cubic AlYZn$_2$ [Fm$\bar{3}$m, No. 225] by HSE03 -> V/N 18.5 A^3/atom
orthorhombic Hf$_3$TiN$_2$ [Amm2, No. 38], (001) plane strained biaxially by -1% by r²SCAN -> V/N 14.3 A^3/atom
Co4Ag3Al [Cm], spins ferromagnetic by LDA -> magnetic moment 0.70 μB/atom
orthorhombic Cd$_3$Mg$_2$S$_4$Se [Imm2, No. 44] by r²SCAN -> electron effective mass m* 0.31 m_0
Mn2Co3Ga [Cmmm] by PET-OMat-S (machine-learned potential) -> lowest optical phonon frequency at Γ (imaginary shown as negative) 111.7 cm-1
monoclinic TiGeO$_4$ [Cm, No. 8] by PBEsol+U -> V/N 11.7 A^3/atom
orthorhombic BaAg$_2$ [Cmmm, No. 65] by HSEsol -> theoretical band gap 0.00 eV
AsCl3 [P21/c], at 8 GPa by HSE06+D3(BJ) -> theoretical E$_g$ (direct) 3.886 eV, harmonic average of the effective mass of holes over crystal directions 1.962 m_0
orthorhombic In$_4$GaAsSb$_4$ [Imm2, No. 44] by PBEsol -> enthalpy of formation -0.08 eV per atom
monoclinic Zr$_4$Te$_3$Se$_5$ [Pm, No. 6] by HSE06 -> theoretical E$_g$ (direct) 0.712 eV
trigonal Sn$_2$Pb$_2$SSe$_3$ [P3m1, No. 156] by r²SCAN (remark: doubtful) -> electron effective mass m* 0.66 m_0
trigonal CaMgPd$_2$Si$_2$ [P$\bar{3}$m1, No. 164], uniaxial strain ∥ [11$\bar{2}$0]: -0.5% by SCAN+rVV10 -> theoretical band gap 0.00 eV
monoclinic Sn$_4$H$_8$N$_2$S$_2$ [C2/c, No. 15], (001) plane strained biaxially by +2% by optB88-vdW -> electron effective mass m* 0.71 m_0
CaSnCl4 [C2/m] by r2SCAN+rVV10 -> enthalpy of formation -1.93 eV per atom
rhombohedral Rb$_2$KAg$_3$Sb$_2$ [R$\bar{3}$m, No. 166], (10$\bar{1}$0) plane strained biaxially by -2% by r²SCAN -> harmonic average of the effective mass of holes over crystal directions 0.594 m_0, total energy per atom referenced to zero strain 2.347 meV per atom, half-trace of the in-plane stress tensor (compression negative) -0.562 GPa
ZnIn4P4O [R3m] by r²SCAN (remark: doubtful: the gap is so narrow that the bands may be inverted) -> electron effective mass m* 0.06 m_0